Calculated properties

At the r2SCAN meta-GGA level, Zr in bcc W at the Σ = 3 symmetric tilt boundary, GB plane (112), rotation axis [1-10] (substituting for W 1.4 Å from the boundary plane, one solute atom per 0.74 nm²) (remark: this method missed its lab check) shows an energy of the segregated solute minus that of the solute on a substitutional site in bulk W of -0.02 eV.